Computed values

Fm-3m Pt(111) on Pn-3m Cu2O(110) by r2SCAN+rVV10 with HSE06 band edges (remark: this method failed a lab check: a barrier's change between two metals on one substrate) -> n-type barrier height 1.09 eV, p-type barrier height 0.862 eV